Computed values

Crystal; Symmetry; Case; Theory; Remark; A_iso(²⁹Si) [MHz]; ²⁹Si dipolar hyperfine coupling T (A∥ = a_iso + 2T) [MHz]
α-quartz silicon(IV) oxide; P3₂21; hydrogen-vacancy pair (Hᵢ–v(Si)), charge 0, spin 1/2, about C1 symmetry, nucleus: Si with 4 O at 1.61 to 1.62 Å, 3.11 Å from the atom with the most spin; r²SCAN on HSE06 geometries; the isotropic part lacks core polarization; 0.10; -0.42
diamond cubic elemental silicon; Fd-3m; substitutional indium, charge 0, spin 1/2, about Cs symmetry, nucleus: Si with 4 Si at 2.35 to 2.36 Å, 6.14 Å from the atom with the most spin, mean of 2 alike; PBEsol on HSE06 geometries; "the cell is far too small for this state; the isotropic part lacks core polarization"; -2.11; -2.58
beta-trisilicon tetranitride; -; vacancy-boron pair (v(N)–B(Si)), charge -1, spin 1/2, on the N site with 3 Si at a mean 1.73 Å, about Cs symmetry, nucleus: Si with 3 N at 1.81 to 1.83 Å, with the most spin, mean of 2 alike; r²SCAN on HSE06 geometries; "this charge is never the stable one; the isotropic part lacks core polarization"; -977; -29.3
4H-carborundum; P6₃mc; carbon self-interstitial, 4H polytype, charge -1, spin 1/2, about Cs symmetry, nucleus: Si with 4 C at 1.78 to 1.90 Å, 2.53 Å from the atom with the most spin, mean of 2 alike; PBEsol on HSE06 geometries; the isotropic part lacks core polarization; -106; -7.26
zinc-blende Si₀.₅Ge₀.₅; -; vacancy-boron pair (v(Si)–B(Si)), an ordered alloy, charge -1, spin 1, about Cs symmetry, nucleus: Si with 4 Ge at 2.40 to 2.42 Å, 2.42 Å from the atom with the most spin, mean of 2 alike; PBEsol on HSE06 geometries; the isotropic part lacks core polarization; -11.5; -2.71